Simulation summary

| formula | symmetry | case | theory | remark | E_f [eV atom⁻¹] | expt. |
|---|---|---|---|---|---|---|
| KCuS | Pnma, no. 62 | - | PET-OMat-S (machine-learned potential) | - | -0.77 | - |
| MoGeO4 | I41md, no. 109 | - | DFT-r2SCAN | - | -1.88 | - |
| BaOsF6 | R-3, no. 148 | - | DFT-PBEsol | - | -2.53 | - |
| Ti3Rh2Pt2 | C2/m, no. 12 | - | DFT-HSE06 | doubtful: it includes the strain energy of another functional's geometry | -1.01 | - |
| RuFeP4 | P2/m | - | r2SCAN+rVV10 | - | -0.56 | - |
| Sc3CoCu2 | Cmmm, no. 65 | - | AM05 | doubtful: it includes the strain energy of another functional's geometry | -0.27 | - |
| SrCaGeO4 | Cmcm, no. 63 | - | WC | doubtful: it includes the strain energy of another functional's geometry | -2.60 | - |
| SnSi | P21, no. 4 | - | DFT-r2SCAN | - | 0.27 | - |
| Y3CoTe | P21/m | - | DFT-r2SCAN | doubtful: it includes the strain energy of another functional's geometry | -0.67 | - |
| HfZrTiTe6 | Cm, no. 8 | - | rev-vdW-DF2 | - | -0.80 | - |
| Sc2TaNbO8 | Immm, no. 71 | - | MACE-MPA-0 (machine-learned potential) | - | -3.23 | - |
| Mg2SnSiAs4 | I-4, no. 82 | - | DFT-HSE06 | - | -0.40 | - |
| cubic Y2O3 | - | - | DFT-r2SCAN | - | -3.89 | formation enthalpy = -1900 kJ/mol (298 K) |
| VSnPtSe6 | Cm | sheet, 1 layer | rVV10 | - | -0.27 | - |
| CsRbHg2 | P-1, no. 2 | - | vdW-DF3-opt1 | doubtful: it includes the strain energy of another functional's geometry | -0.26 | - |
| Mg3RhGa2 | Immm | - | DFT-r2SCAN | - | -0.36 | - |
| Hg3Zn2S5 | Cm, no. 8 | - | PET-OMat-S (machine-learned potential) | - | -0.39 | - |
| Lu2NbVO8 | I-4m2 | - | DFT-HSE06 | - | -3.18 | - |
| Sr2GaGeN | P21/m | - | DFT-r2SCAN | - | -0.82 | - |
| Nb10SeO3 | Amm2 | - | r2SCAN+rVV10 | doubtful: it includes the strain energy of another functional's geometry | -0.93 | - |
| InGa6P7 | R3, no. 146 | - | rSCAN | doubtful: it includes the strain energy of another functional's geometry | -0.49 | - |
| TaW3Si8 | C2/m | - | rev-vdW-DF2 | doubtful: it includes the strain energy of another functional's geometry | -0.25 | - |
| fergusonite LuNbO4 | C2/c | - | DFT-HSE06 | - | -3.32 | - |
| La2RuSi | R3m | - | DFT-HSE06 | doubtful: it includes the strain energy of another functional's geometry | -0.62 | - |
| Cs4Mg2Pb2As3P | Fmm2 | - | DFT-HSE06 | doubtful: it includes the strain energy of another functional's geometry | -0.42 | - |
| Sc2TeSe | P63/mmc, no. 194 | - | DFT-PBEsol | - | -1.51 | - |
| Pd8Si2P | C2/m, no. 12 | - | BLYP | doubtful: it includes the strain energy of another functional's geometry | -0.36 | - |
| PtNiAl3 | P21/m, no. 11 | - | DFT-HSE06 | doubtful: it includes the strain energy of another functional's geometry | -0.91 | - |
| LaYAgAl | F-43m | - | MS-PBEl | doubtful: it includes the strain energy of another functional's geometry | -0.35 | - |
| Sr5Nb4O15 | P-3m1 | - | DFT-PBEsol | - | -3.05 | - |
| Ta2WTiC4 | I-4m2, no. 119 | - | r2SCAN+SOC | doubtful: it includes the strain energy of another functional's geometry | -0.63 | - |
| Y4SiSbTe2 | P2/m, no. 10 | - | vdW-DF-cx | - | -1.32 | - |